formula; symmetry; case; functional; remark; longitudinal speed of sound in a polycrystal [km/s]; transverse speed of sound in a polycrystal [km/s]; elastic Debye temperature [K]; expt.
ordered AlP0.5As0.25Sb0.25; Cm; -; DFT (PBE); -; 6.125; 3.501; 403.7; -
SnPb3Te4; Pm-3m; -; DFT (LDA); doubtful; 3.348; 1.974; 205.9; -
Ga6P4SbAs; Cm; -; DFT (PBEsol); -; 5.404; 3.150; 372.7; -
Ba3PbO; Pm-3m; lattice fixed to that of Sr3PbO; CHGNet 0.3.0 (machine-learned potential); -; 3.515; 1.544; 170.0; -
HfVMnOs; F-43m; -; SevenNet-0 (machine-learned potential); -; 3.893; 1.299; 178.7; -
SnSi5Ge6; Pm; -; GFN1-xTB (tight binding); -; 5.475; 2.959; 341.9; -
Mg3Bi; Pm-3m; on the lattice of Mg3Sb; PET-OMAD-S (machine-learned potential); -; 3.761; 1.627; 194.0; -
ZnTaO3; Pm-3m; -; SevenNet-0 (machine-learned potential); -; 5.930; 2.727; 391.3; -
TaW2Re; F-43m; -; PET-OMat-S (machine-learned potential); -; 4.985; 2.699; 353.8; -
ordered Hf0.75Zr0.25C; Pm-3m; lattice fixed to that of Hf3TaC4; MACE-MPA-0 (machine-learned potential); -; 7.335; 4.374; 626.9; -
caesium lead bromide (CsPbBr3); Pm-3m; lattice fixed to that of CsPbI3; MACE-MPA-0 (machine-learned potential); -; 1.870; 1.143; 100.3; -
tiemannite (mercury(II) selenide); -; -; DFT (PBEsol); -; 2.974; 1.344; 146.9; Debye temperature 151 K (zincblende, from elastic constants, low-temperature limit)
SrBaHf2O6; Fm-3m; -; MACE-MPA-0 (machine-learned potential); -; 6.158; 3.569; 483.2; -
carbon (C); P4_32_12; -; DFT (r2SCAN); -; 17.53; 11.98; 2185; "C (cubic, Fd-3m): transverse speed of sound 12.304 km/s (0 K); C (diamond, Fd-3m): longitudinal speed of sound 18.2 km/s (298 K), Debye temperature 1840 K (measured at about half the Debye temperature)"
Na3CaLuSe4; P-43m; -; SevenNet-l3i5 (machine-learned potential); -; 3.570; 1.764; 188.4; -
L12 ScGa3; Pm-3m; -; optB86b-vdW; -; 4.573; 2.517; 324.7; -